Compound & Symmetry & Case & Method & Remark & Result & observed \\
\hline
zinc blende GaN co-doped with 12.5% Li and 25% Ti on the cation sites & - & relaxed lattice parameters and positions (zero stress), one Ga$_{30}$Ti$_{12}$Li$_{6}$N$_{48}$ SQS, no configurational averaging & DFT-LDA & not checked against measurements & a-axis lattice parameter 4.483 Å & - \\
the gas-phase protolysis Ti(CH3)2Cp2 + HCl → Ti(CH3)Cp2Cl + CH4 & - & - & ωB97X-D3(BJ) & - & length of the first reactant's titanium–carbon bond undergoing reaction 2.14 Å; Mayer bond order in reactant 1 of the Ti–C bond involved in the reaction 1.11; q(Ti) (Hirshfeld, reactant 1) 0.34 e; R_H–Cl (reacting bond in reactant 2) 1.28 Å; Mayer bond order of the second reactant's reacting hydrogen–chlorine bond 0.99 & - \\
parallel bilayer of GaSe-type InS on SnSe2 sliding from AbC AbbA to AbC BccB stacking & - & stacking notation starts at the bottom, capitals mark anions, common in-plane lattice imposed on the layers & optB86b-vdW & not checked against measurements & lattice constant 3.849 Å; change in the potential step ΔV = V(vacuum above) − V(vacuum below) -3.2 mV; switchable out-of-plane polarization P_2D (half the absolute change in dipole per area) 0.014 pC/m & - \\
MeOH adsorbed on bare Au(111) & - & coverage 0.86 per nm², intact & r²SCAN+rVV10 & the real surface's reconstruction is left out & surface deformation energy 0.01 eV; adsorbate distortion energy 0.00 eV; interaction energy between the distorted adsorbate and distorted surface -0.48 eV; nonlocal vdW term of the adsorption energy -0.21 eV; ΔZPVE upon adsorption 0.03 eV; largest harmonic wavenumber of the adsorbed species 3746 cm⁻¹ & - \\
amorphous In-Zn oxide (In:Zn = 1:1) & - & In atom (neighbours O at 2.01, 2.03 and 2.14 Å; nearest metal Zn at 2.88 Å; 2.89 Å from the defect) with the most spin in its sphere at an O vacancy holding one H (charge 0; as H on metal; the missing O was bonded to 1 In and 2 Zn; nearest metals Zn at 1.6 Å, In at 2.1 Å, Zn at 2.3 Å, In at 2.9 Å and Zn at 3.4 Å) & LAK on r²SCAN geometries & not checked against measurements; a learned potential made the glass; the isotropic part lacks core polarization; this form is never the stable one in HSE06 & ¹¹⁵In hyperfine tensor average (A$_{xx}$ + A$_{yy}$ + A$_{zz}$)/3 2841 MHz; weakest principal hyperfine coupling to the indium-115 nucleus 2740 MHz; ¹¹⁵In hyperfine coupling tensor principal component (intermediate in magnitude) 2742 MHz; ¹¹⁵In hyperfine interaction along the principal axis of strongest coupling 3042 MHz & - \\
Co$_{50}$Ta$_{50}$ in amorphous form & - & melt-quenched, collinear FM start, phonons neglected, parallel-resistor sum over the spin channels & LDA + Kubo-Greenwood on PBEsol geometries & the same calculation in PBEsol missed its lab check on glasses; spin mixing could raise it; a learned potential made the glass & residual resistivity 139 μΩ·cm & - \\
atomic Si(ads) on the Si-terminated (001) plane of MnP-type PdSi & - & most stable termination, unreconstructed & RPBE & not checked against measurements; its lowest form is Si vacancy plus 2 × Si adatom; a lower form of the defect may exist; may depend on the cell's size; may not be converged with the cell's size; this ideal face wouldn't be stable in equilibrium & E$_{f}$,eff (300 °C, stoichiometric bulk reference) -1.90 eV & - \\
SiO$_{2}$ layer on the (1$\bar{1}$00) surface of GaN & - & N atom (bonded to 1 Si at 1.78 Å and 3 Ga at 1.88 to 1.96 Å; 1.9 Å from the defect's centre; 0.9 Å into the GaN from the interface) at a Ga dangling bond (backed by three N) (charge +1; 1.0 Å into the GaN from the interface) in a stack & HSE & one small model of the interface & N IAO charge (ground state) -0.93 e & - \\
hydroxylated (101) face of α-cristobalite SiO$_{2}$ with 4.9 OH nm⁻² present as single silanols & - & band of the O-H stretch of weakly hydrogen-bonded OH bonded to Si (the higher in wavenumber of 2 such; one mode per cell) at the reacting site before the step O-HfI3* + H2S → O-HfI2(SH)* + HI (earlier: HfI4 binds at O-H and loses I as HI), slab model with a cell area of 1.6 nm² & r²SCAN+rVV10 & such values missed their lab check in r2SCAN+rVV10; rough for a hydrogen-bonded group & fundamental frequency in the Morse oscillator model 3590 cm⁻¹ & - \\
amorphous HfO2 between Ti3AlC(001) electrodes & - & O atom (bonded to 1 Ti at 2.04 Å and 2 Hf at 2.04 to 2.08 Å; 2.4 Å from the defect's centre; 2.2 Å into the amorphous HfO2 from the electrode's outer plane) at interstitial H (0.9 Å outside the electrode's outer plane) in a stack & r²SCAN ΔSCF & atoms' shifts narrowly missed their lab check; one small model of the interface; the stack's own moments are left out; the shift's zero is unsure by a few tenths of an eV & O 1s core-level shift relative to the mean binding energy 3 to 5.5 Å from the metal in defect-free amorphous HfO$_{2}$ -0.35 eV & - \\
mono-Br-terminated Ge(111), one Br per top-layer Ge & - & etch step (*Ge)3GeBr + Cl2(g) → (*Ge)2GeBrCl + *GeCl (Cl2 breaking the Ge-Ge back bond), in-plane supercell area: 1.25 nm2 & HSE06-D3(BJ)//r²SCAN+rVV10 & not checked against measurements; other bonds change too & reaction energy with the separated reactants as the zero of energy 0.15 eV & - \\
β-silicon carbide & - & hafnium at the carbon position, q = +2, off-site relaxation to a geometry resembling Hf_i + neighboring vacancy & r²SCAN + T-matrix & not checked against measurements; the defect's scattering is probably a little low; a charged defect's resonance can depend on the cell's size & lowest frequency of resonant phonon scattering, identified from phase shifts, sharp or broad 3.8 THz & - \\
reaction Co(iPr-dad)2* → Co(CH3CH(CH3)NCHCNCH(CH3)CH3)(iPr-dad)* + H* on Si-terminated CoSi2(111) precovered with 16.1 Si per nm² & - & 1.49 nm² cell, iPr-dad: 1,4-diisopropyl-1,4-diazabutadiene & RPBE//rev-vdW-DF2 & the barrier may be too high, as the path starts above the reactants' lowest state & apparent activation barrier, referenced to the gas-phase reactant 1.67 eV & - \\
amorphous InZnO_x (In/Zn = 1/3) & - & O atom (bonded to 1 In and 3 Zn; 3.16 Å from the defect) at an O vacancy holding one H (charge +1; as H on metal; the missing O was bonded to 2 In and 2 Zn; nearest metals Zn at 1.9 Å, Zn at 2.2 Å, In at 2.4 Å, In at 2.4 Å and Zn at 3.1 Å) & LAK on r²SCAN geometries & such values missed their lab check; a learned potential made the glass & ¹⁷O quadrupolar coupling constant C_Q 2.23 MHz & - \\
gas-phase protolysis Pt(CH3)(cod)F + HF → Pt(cod)F2 + CH4 & - & cod: 1,5-cyclooctadiene & ωB97M-V//ωB97X-D3(BJ) & this method missed its lab check on transition metals' reaction enthalpies & enthalpy of reaction at 298 K -23.9 kJ/mol; ΔG$_{r}$ at 1 bar and 100 °C -19.0 kJ/mol; ΔG$_{r}$ at 1 bar and 200 °C -17.6 kJ/mol; ΔG$_{r}$ at 1 bar and 300 °C -16.1 kJ/mol; ΔG$_{r}$ at 1 bar and 400 °C -14.4 kJ/mol & - \\
N_O + H near the interface of amorphous Al$_{2}$O$_{3}$ on amorphous InGaZnO$_{4}$ & - & in the amorphous InGaZnO$_{4}$, 0.6 Å away from interface 2 & TASK & one site in one model; a metastable level in HSE06; the glass itself may hold the carrier; the passivant doesn't stay bonded at the defect; includes a wider rearrangement of the stack; an unsure charge correction; the same calculation in HSE06 missed its lab check & (+5/+4) charge transition level above the VBM of amorphous InGaZnO$_{4}$ 0.47 eV; (+4/+3) charge transition level above the VBM of amorphous InGaZnO$_{4}$ 1.63 eV & - \\
tetragonal Ti$_{2}$N (dititanium nitride) & No. 136 & anti-rutile-type structure & RPBE & - & a-axis length 4.985 Å; lattice constant c 3.052 Å & a = 4.945, c = 3.034 Å (rutile) \\
wurtzite gallium nitride & No. 186 & interstitial iridium atom, charge 0, spin 1/2, about Cs symmetry, nucleus: N with 4 Ga at 1.91 to 2.06 Å and 1 Ir at 2.44 Å, 2.44 Å from the atom with the most spin & DD-PBE0 on HSE06 geometries & - & ¹⁴N isotropic hyperfine coupling constant 1.44 MHz; dipolar hyperfine coupling T of ¹⁴N (A∥ = A$_{iso}$ + 2T) 2.82 MHz; ¹⁴N nuclear quadrupole coupling constant -0.70 MHz; spin density integrated over the atom's Voronoi cell 0.051 electrons & - \\
the reaction Cu(CH3CH(CH2)CH3)* → Cu(CH3C(CH2)CH3)* + H* on Al/Cu-terminated θ-CuAl2(101) & - & - & harmonic transition-state theory on optB88-vdW//rev-vdW-DF2 & the same calculation in rev-vdW-DF2 missed its lab check on barriers; a bond is so stretched that an adsorbate may be little more than its pieces & log10 k$_{f}$(200 °C) in s⁻¹ 4.9; log10 k$_{f}$(300 °C) in s⁻¹ 6.3; log10 k$_{f}$(400 °C) in s⁻¹ 7.3 & - \\
aqueous cleavage of the B-O bond of B(OH)2-OPO(OH)2 (a cluster model of borophosphosilicate glass) by water (helped by H3PO4) & - & microsolvated by 3 extra waters, 1 mol/L etchant, associative route & PBE0-D3(BJ)/SMD//B3LYP-D4 & this method missed its lab check & ΔG(separated reactants → reactant complex) at 25 °C -19.5 kJ/mol & - \\
gaseous AsCl2(NHMe) & - & name: dichloro(methylamino)arsine & binary-encounter-Bethe (BEB) theory on G0W0 levels//ωB97X-D3(BJ) & not checked against measurements & k$_{iz}$ (Maxwellian, T$_{e}$ = 2 eV) 3.9e-16 m³/s; k$_{iz}$ (Maxwellian, T$_{e}$ = 3 eV) 3.4e-15 m³/s; k$_{iz}$ (Maxwellian, T$_{e}$ = 5 eV) 2.3e-14 m³/s; k$_{iz}$ (Maxwellian, T$_{e}$ = 10 eV) 1.2e-13 m³/s & - \\
ScF$_{3}$(100) surface at its five-coordinated site & - & reaction Sc(NMe3)* + NMe3(g) → Sc(NMe3)2* at a top Sc atom (originally bonded to 5 F), in-plane supercell area: 1.62 nm2 & rev-vdW-DF2//r²SCAN+rVV10 & not checked against measurements; a state may be metastable; includes a rearrangement of the surface & energy change on ligand uptake 0.71 eV & - \\
bare Pt(111) substrate & - & ordered monolayer of the sulfonic acid C6H6O3S (R-SO3H → RSO3* + ½ H2, R = phenyl), 3.75 molecules/nm², 1 per cell & BEEF-vdW on rev-vdW-DF2 geometries & this kind of calculation missed its lab check; such changes were mostly too negative; includes a rearrangement of the surface & overlayer-induced change in work function ΔW -2.51 eV & - \\
ferroelectric lithium tantalate & - & interstitial zinc atom & DD-RSH-CAM & a lower state may be missing; the guest may have taken a host atom's site; this method missed its lab check & transition level ε(+2/+1) measured down from the CBM 0.62 eV & - \\